HSE06+BSE run on GaSCl (Amm2), +0.75% biaxial strain parallel to (001) finished: exciton binding energy (lowest direct state) = 0.924 eV, energy of the lowest optically active exciton = 3.518 eV, n at 589 nm including e–h interaction = 2.149
HSE06+BSE run on rhombohedral sulfur finished: exciton binding energy (lowest direct state) = 1.067 eV, energy of the lowest optically active exciton = 3.068 eV
HSE06+BSE run on C4H8N2O3 (P2_1), external pressure of 1 GPa finished: exciton binding energy (lowest direct state) = 2.809 eV, energy of the lowest optically active exciton = 5.201 eV, n at 589 nm including e–h interaction = 1.729
G0W0+BSE run on KrF3 (P2_1/c), external pressure of 1.5 GPa finished: exciton binding energy (lowest direct state) = 3.478 eV, energy of the lowest optically active exciton = 4.896 eV, n at 589 nm including e–h interaction = 1.685
HSE06+BSE run on double perovskite calcium magnesium tungstate finished: exciton binding energy (lowest direct state) = 1.583 eV, energy of the lowest optically active exciton = 3.800 eV, strong-absorption onset (α = 10 μm⁻¹) = 3.712 eV, R at 589 nm = 13.08 %, n at 589 nm = 2.133
HSE06+BSE run on C4H8N10O8 (P-1) finished: exciton binding energy (lowest direct state) = 2.165 eV, energy of the lowest optically active exciton = 2.181 eV
HSE06+BSE run on tetragonal barium molybdate, uniaxial strain ∥ [100]: -1.5% finished: exciton binding energy (lowest direct state) = 2.035 eV, energy of the lowest optically active exciton = 3.984 eV, n at 589 nm including e–h interaction = 1.941
HSE06+BSE run on C4H3N3 (Pc), uniaxial strain ∥ [001]: +3% finished: exciton binding energy (lowest direct state) = 2.314 eV, energy of the lowest optically active exciton = 3.767 eV, n at 589 nm including e–h interaction = 1.856
HSE06+BSE run on ScCaRaPO6 (F-43m), in the RaCaScSbO6 lattice finished: exciton binding energy (lowest direct state) = 0.788 eV, n at 589 nm including e–h interaction = 2.136
G0W0+BSE run on WMoZrO8 (Cm), uniaxial ε_[010] = +1.5%, ε⊥ = 0 finished: exciton binding energy (lowest direct state) = 0.882 eV, n at 589 nm including e–h interaction = 2.029
HSE06+BSE run on Xe (Im-3m), at 1.5 GPa finished: exciton binding energy (lowest direct state) = 0.895 eV, energy of the lowest optically active exciton = 6.580 eV, n at 589 nm including e–h interaction = 1.767; vs observed: Xe (fcc, Fm-3m) at ambient pressure: exciton binding energy 1.02 eV (Wannier series Rydberg, fitted for n >= 2); Xe (solid, Fm-3m) at ambient pressure: refractive index 1.485 (at 589 nm, 80 K)
HSE06+BSE run on C7H3F2As (P2_1/m) finished: exciton binding energy (lowest direct state) = 1.645 eV, energy of the lowest optically active exciton = 2.153 eV
HSE06+BSE run on C6H4ClNO2 (P-1), external pressure of 1.5 GPa finished: exciton binding energy (lowest direct state) = 2.105 eV, energy of the lowest optically active exciton = 3.315 eV
G0W0+BSE run on C7H4BrNO (P2_1), external pressure of 1 GPa finished: exciton binding energy (lowest direct state) = 1.002 eV, energy of the lowest optically active exciton = 4.016 eV, n at 589 nm including e–h interaction = 1.875
G0W0+BSE run on Al3YB4O12 (R32), external pressure of 16 GPa finished: exciton binding energy (lowest direct state) = 1.408 eV, energy of the lowest optically active exciton = 7.554 eV, n at 589 nm including e–h interaction = 1.771; vs observed: Al3YB4O12 (R32) at ambient pressure: refractive index 1.7553 (at 1064 nm, in the basal plane)
HSE06+BSE run on LN-type zinc metatitanate, under +0.75% shear between [0001] and [1-100] finished: exciton binding energy (lowest direct state) = 0.458 eV, n at 589 nm including e–h interaction = 2.440
G0W0+BSE run on C4H12I4N2 (P-1) finished: exciton binding energy (lowest direct state) = 1.385 eV, energy of the lowest optically active exciton = 3.354 eV
HSE06+BSE run on Sc2Ge2O7 (Fd-3m), on the lattice of Sc2Ti2O7 finished: exciton binding energy (lowest direct state) = 0.810 eV, energy of the lowest optically active exciton = 4.617 eV, n at 589 nm including e–h interaction = 2.107; vs observed: unstrained Sc2Ge2O7 (C2/m): refractive index 1.847
HSE06+BSE run on CAtN (R3m) finished: exciton binding energy (lowest direct state) = 1.529 eV, energy of the lowest optically active exciton = 4.472 eV, n at 589 nm including e–h interaction = 2.083
HSE06+BSE run on AlNbO4 (Cmcm) finished: exciton binding energy (lowest direct state) = 1.044 eV, energy of the lowest optically active exciton = 4.587 eV, n at 589 nm including e–h interaction = 1.974
HSE06+BSE run on high-pressure uranium trioxide, under +5.4% shear between [100] and [010] (remark: doubtful) finished: exciton binding energy (lowest direct state) = 0.840 eV, energy of the lowest optically active exciton = 3.206 eV, n at 589 nm including e–h interaction = 2.462
HSE06+BSE run on MgHfO3 (magnesium hafnate) (R-3) finished: exciton binding energy (lowest direct state) = 0.997 eV, energy of the lowest optically active exciton = 5.880 eV, n at 589 nm including e–h interaction = 2.030
HSE06+BSE run on MoCs3O3H3 (R3), uniaxial strain ∥ [1-100]: -1% finished: exciton binding energy (lowest direct state) = 1.801 eV, energy of the lowest optically active exciton = 2.781 eV
HSE06+BSE run on beta-lithium orthotantalate (C2/c) finished: exciton binding energy (lowest direct state) = 1.250 eV, energy of the lowest optically active exciton = 5.055 eV, n at 589 nm including e–h interaction = 2.014